Relaxed structures from a DFT study of N on O's site next to N on O's site in In2O3 (Ia-3)

They can include metastable forms, forms that only their symmetry keeps from distorting, and reference structures, such as a clean host or a free molecule. Many lattices were held, and may come from another functional. Learned potentials proposed many of the starting structures, and made any amorphous part.

A supercell with the defect (32 In, 2 N and 46 O atoms, charge +1, net moment 1 μB), relaxed in r2SCAN:
80
Lattice="0 10.157 0 0 0 -10.157 -10.157 0 0" pbc="T T T"
In -5.112 0.003 -10.155
In -5.046 5.075 -10.155
In -10.075 5.122 -10.14
In -2.523 7.347 -10.117
In -7.634 7.888 -10.117
In -0.082 10.113 -10.141
O -6.526 1.327 -9.204
O -3.632 3.751 -9.203
O -8.66 6.383 -9.046
O -1.497 8.852 -9.046
O -0.985 1.448 -8.84
O -9.171 3.63 -8.839
O -4.099 6.513 -8.821
O -6.058 8.723 -8.821
O -3.757 0.982 -8.739
O -6.401 4.096 -8.739
O -1.319 6.051 -8.728
O -8.839 9.184 -8.728
In -5.079 2.539 -7.979
In 0 7.617 -7.906
In -2.229 0.036 -7.582
In -7.928 5.043 -7.582
In -2.868 5.089 -7.628
In -7.289 10.145 -7.629
In 0 2.539 -7.304
In -5.079 7.617 -7.283
O -8.82 0.964 -6.505
O -1.337 4.113 -6.505
O -6.405 6.051 -6.499
O -3.751 9.184 -6.499
O -6.047 1.419 -6.444
O -4.11 3.659 -6.443
O -9.198 6.513 -6.345
O -0.958 8.721 -6.345
O -1.42 1.351 -6.061
O -8.736 3.727 -6.061
O -3.638 6.417 -6.039
O -6.518 8.818 -6.038
In -5.072 0.004 -5.101
In -0.003 0.035 -5.079
In -7.6 2.206 -5.118
In -2.557 2.872 -5.118
In -10.154 5.043 -5.079
In -5.085 5.074 -5.101
In -7.591 7.269 -5.069
In -2.566 7.967 -5.069
O -3.646 1.336 -4.126
O -6.512 3.743 -4.126
O -1.465 6.387 -4.013
O -8.693 8.849 -4.012
O -9.172 1.453 -3.753
O -0.985 3.625 -3.753
O -6.384 0.992 -3.686
O -3.773 4.087 -3.686
O -8.813 6.027 -3.658
O -6.034 6.496 -3.727
O -4.123 8.739 -3.727
O -1.345 9.209 -3.659
In -0.001 7.618 -3.08
In -5.079 2.539 -2.894
In -7.897 0.095 -2.584
In -2.26 4.983 -2.585
In -2.903 0.012 -2.539
In -7.255 5.066 -2.539
In 0 2.539 -2.194
In -5.079 7.617 -2.187
O -1.369 1.018 -1.435
O -8.787 4.059 -1.434
O -3.606 6.081 -1.418
O -6.551 9.154 -1.417
O -4.131 1.426 -1.344
O -6.026 3.652 -1.343
O -8.756 1.229 -0.983
O -1.4 3.849 -0.983
O -6.448 6.4 -0.963
N -0.474 7.096 -0.98
N -9.683 8.14 -0.98
O -3.709 8.835 -0.962
In -2.544 2.221 -0.008
In -7.613 2.857 -0.008

A supercell with the defect (32 In, 2 N and 46 O atoms, charge +1, net moment 1 μB), relaxed in HSE06:
80
Lattice="0 10.157 0 0 0 -10.157 -10.157 0 0" pbc="T T T"
In -5.114 0.003 -10.152
In -5.043 5.075 -10.152
In -10.074 5.122 -10.136
In -2.52 7.35 -10.118
In -7.637 7.885 -10.118
In -0.083 10.114 -10.137
O -6.53 1.325 -9.199
O -3.628 3.753 -9.199
O -8.656 6.379 -9.045
O -1.501 8.856 -9.045
O -0.992 1.449 -8.841
O -9.165 3.629 -8.84
O -4.092 6.513 -8.82
O -6.065 8.723 -8.82
O -3.761 0.99 -8.738
O -6.396 4.088 -8.738
O -1.316 6.058 -8.725
O -8.842 9.177 -8.724
In -5.079 2.539 -7.976
In 0 7.618 -7.904
In -2.235 0.033 -7.585
In -7.922 5.045 -7.585
In -2.864 5.091 -7.627
In -7.293 10.144 -7.627
In 0 2.539 -7.307
In -5.079 7.618 -7.284
O -8.823 0.972 -6.504
O -1.334 4.105 -6.504
O -6.402 6.054 -6.496
O -3.755 9.18 -6.496
O -6.054 1.417 -6.443
O -4.103 3.66 -6.443
O -9.192 6.515 -6.345
O -0.965 8.72 -6.345
O -1.423 1.346 -6.071
O -8.734 3.732 -6.07
O -3.637 6.417 -6.042
O -6.519 8.818 -6.042
In -5.073 0.004 -5.102
In -0.006 0.035 -5.082
In -7.6 2.212 -5.121
In -2.557 2.865 -5.121
In -10.151 5.043 -5.081
In -5.085 5.074 -5.102
In -7.59 7.27 -5.068
In -2.567 7.966 -5.068
O -3.647 1.335 -4.12
O -6.511 3.744 -4.12
O -1.461 6.385 -4.006
O -8.696 8.85 -4.006
O -9.167 1.456 -3.758
O -0.99 3.622 -3.758
O -6.382 0.999 -3.691
O -3.775 4.079 -3.691
O -8.813 6.032 -3.661
O -6.04 6.495 -3.727
O -4.117 8.74 -3.726
O -1.345 9.203 -3.661
In 0 7.618 -3.077
In -5.079 2.539 -2.891
In -7.891 0.101 -2.592
In -2.266 4.977 -2.592
In -2.902 0.012 -2.538
In -7.256 5.066 -2.538
In 0 2.539 -2.198
In -5.079 7.618 -2.188
O -1.37 1.021 -1.432
O -8.787 4.056 -1.432
O -3.597 6.084 -1.416
O -6.56 9.152 -1.416
O -4.127 1.425 -1.342
O -6.03 3.653 -1.342
O -8.761 1.227 -0.995
O -1.396 3.851 -0.995
O -6.439 6.401 -0.968
N -0.467 7.099 -0.971
N -9.69 8.136 -0.972
O -3.718 8.834 -0.967
In -2.544 2.223 -0.008
In -7.613 2.855 -0.008

A supercell with the defect (32 In, 2 N and 46 O atoms, charge +1, net moment 1 μB), relaxed in PBEsol:
80
Lattice="0 10.157 0 0 0 -10.157 -10.157 0 0" pbc="T T T"
In -5.113 0.003 -10.155
In -5.044 5.076 -10.155
In -10.074 5.124 -10.143
In -2.519 7.344 -10.119
In -7.638 7.891 -10.119
In -0.083 10.112 -10.143
O -6.526 1.328 -9.2
O -3.632 3.75 -9.2
O -8.662 6.387 -9.042
O -1.495 8.849 -9.044
O -0.989 1.445 -8.839
O -9.168 3.633 -8.839
O -4.094 6.512 -8.822
O -6.063 8.724 -8.822
O -3.756 0.985 -8.743
O -6.401 4.094 -8.742
O -1.317 6.053 -8.73
O -8.84 9.182 -8.729
In -5.079 2.539 -7.98
In 0 7.617 -7.906
In -2.229 0.035 -7.583
In -7.928 5.043 -7.582
In -2.867 5.09 -7.628
In -7.289 10.145 -7.628
In 0 2.539 -7.304
In -5.079 7.617 -7.284
O -8.82 0.968 -6.504
O -1.337 4.11 -6.503
O -6.405 6.053 -6.498
O -3.751 9.182 -6.497
O -6.05 1.416 -6.445
O -4.107 3.662 -6.445
O -9.195 6.51 -6.345
O -0.962 8.723 -6.345
O -1.418 1.35 -6.064
O -8.738 3.727 -6.063
O -3.64 6.419 -6.042
O -6.516 8.816 -6.042
In -5.072 0.004 -5.103
In -0.004 0.034 -5.078
In -7.6 2.206 -5.119
In -2.557 2.871 -5.119
In -10.154 5.044 -5.077
In -5.085 5.074 -5.103
In -7.59 7.268 -5.068
In -2.567 7.967 -5.068
O -3.648 1.337 -4.124
O -6.51 3.742 -4.124
O -1.465 6.386 -4.011
O -8.694 8.849 -4.012
O -9.171 1.454 -3.754
O -0.987 3.624 -3.754
O -6.385 0.994 -3.692
O -3.772 4.084 -3.692
O -8.812 6.031 -3.657
O -6.036 6.493 -3.727
O -4.122 8.741 -3.727
O -1.346 9.205 -3.658
In 0 7.618 -3.077
In -5.079 2.539 -2.896
In -7.896 0.097 -2.585
In -2.261 4.979 -2.584
In -2.906 0.013 -2.539
In -7.252 5.065 -2.539
In 0 2.539 -2.193
In -5.079 7.618 -2.187
O -1.37 1.017 -1.434
O -8.787 4.059 -1.433
O -3.606 6.082 -1.416
O -6.55 9.153 -1.415
O -4.131 1.423 -1.344
O -6.026 3.655 -1.344
O -8.76 1.232 -0.986
O -1.397 3.845 -0.986
O -6.445 6.403 -0.966
N -0.47 7.101 -0.973
N -9.687 8.135 -0.972
O -3.711 8.832 -0.965
In -2.545 2.22 -0.009
In -7.612 2.859 -0.009

A supercell with the defect (32 In, 2 N and 46 O atoms, charge +1, net moment 1 μB), relaxed in RPBE:
80
Lattice="0 10.157 0 0 0 -10.157 -10.157 0 0" pbc="T T T"
In -5.111 0.002 -10.156
In -5.045 5.077 -10.156
In -10.069 5.126 -10.147
In -2.516 7.338 -10.124
In -7.64 7.896 -10.124
In -0.087 10.11 -10.147
O -6.535 1.322 -9.204
O -3.623 3.756 -9.204
O -8.649 6.383 -9.047
O -1.508 8.853 -9.048
O -0.984 1.454 -8.845
O -9.173 3.624 -8.844
O -4.098 6.522 -8.828
O -6.058 8.713 -8.828
O -3.761 0.979 -8.733
O -6.397 4.099 -8.732
O -1.31 6.045 -8.724
O -8.847 9.189 -8.724
In -5.078 2.539 -7.982
In 0 7.617 -7.908
In -2.227 0.039 -7.579
In -7.93 5.039 -7.579
In -2.868 5.091 -7.629
In -7.288 10.144 -7.629
In 0 2.539 -7.303
In -5.078 7.617 -7.284
O -8.825 0.962 -6.514
O -1.331 4.116 -6.513
O -6.4 6.05 -6.508
O -3.756 9.185 -6.508
O -6.045 1.426 -6.439
O -4.112 3.652 -6.439
O -9.201 6.52 -6.34
O -0.956 8.713 -6.34
O -1.425 1.348 -6.055
O -8.731 3.73 -6.054
O -3.628 6.412 -6.038
O -6.529 8.822 -6.038
In -5.073 0.003 -5.102
In -0.001 0.033 -5.076
In -7.599 2.202 -5.116
In -2.558 2.876 -5.117
In -10.156 5.045 -5.075
In -5.084 5.075 -5.102
In -7.591 7.267 -5.068
In -2.566 7.968 -5.068
O -3.638 1.332 -4.128
O -6.519 3.746 -4.128
O -1.476 6.384 -4.017
O -8.682 8.852 -4.017
O -9.174 1.463 -3.755
O -0.983 3.615 -3.754
O -6.381 0.985 -3.676
O -3.776 4.093 -3.676
O -6.031 6.504 -3.733
O -4.127 8.73 -3.732
O -8.818 6.022 -3.645
O -1.34 9.214 -3.645
In 0 7.618 -3.08
In -5.078 2.539 -2.896
In -7.905 0.092 -2.578
In -2.251 4.985 -2.578
In -2.908 0.012 -2.539
In -7.25 5.066 -2.539
In 0 2.538 -2.189
In -5.078 7.617 -2.184
O -1.365 1.013 -1.445
O -8.791 4.063 -1.445
O -3.614 6.081 -1.425
O -6.543 9.153 -1.425
O -4.134 1.435 -1.337
O -6.023 3.643 -1.337
O -8.751 1.227 -0.973
O -1.405 3.85 -0.973
O -6.459 6.397 -0.963
N -0.473 7.094 -0.983
N -9.683 8.142 -0.983
O -3.697 8.837 -0.962
In -2.544 2.22 -0.009
In -7.612 2.859 -0.009
